Simulation summary

Compound  Symmetry  Method  Result
WFeLaSrO6  P21/m, #11  r2SCAN+U  volume per atom 13.0 Å³ per atom
InMnSi  P21, #4  r2SCAN  E_f -0.10 eV atom⁻¹